Simulation summary

With DFT (PBEsol), we obtain for AlGa₂PBi₂ (I4̄m2) a lowest optical phonon at the zone centre (negative if imaginary) of 32.76 cm⁻¹.
Calculations on Au₂TlBiCl₆ (R3̄) with SG4 yield a mean electron effective mass of 0.45 electron masses.
With DFT (PBEsol), we obtain for ordered Sn₀.₅Ge₀.₁₂₅Si₀.₃₇₅ (R3m) a volume of 27 Å³ per atom.
With DFT-LDA, we obtain for Cd₂Zn₄S₅Se (R3m) a mean electron effective mass of 0.12 electron masses.
With HSE06 hybrid DFT, we obtain for CoPb₂ (I4/mcm) a volume of 20 Å³ per atom.
With PET-OMAD-S (machine-learned potential), we obtain for Sc6AlGaSi4 (C2/m) (+1.6% biaxial strain in the (001) plane, other dimensions held) (remark: without LO-TO splitting) a highest zone-center phonon frequency of 371 cm⁻¹.
With r2SCAN meta-GGA, we obtain for TlCdInI₃Br₃ (P1) a mean electron effective mass of 0.78 electron masses.
With DFT-LDA, we obtain for AuZnAl₄ (I4₁/amd) (in the NiZnAl₄ lattice) a density of states within about 0.4 eV of the Fermi level of 0.208 states/eV per atom.